compound & symmetry & case & functional & remark & smallest-magnitude principal value of the ²⁹Si hyperfine tensor [MHz] & intermediate-magnitude principal value of the ²⁹Si hyperfine tensor [MHz] & ²⁹Si principal hyperfine coupling constant of largest magnitude [MHz] \\
\hline
diamond cubic Si & Fd-3m & interstitial Os, charge 0, spin 1, about Td symmetry, nucleus: Si with 4 Si at 2.32 to 2.35 Å, 4.78 Å from the atom with the most spin, mean of 4 alike & HSE & the isotropic part lacks core polarization & 5.52 & 5.52 & 6.57 \\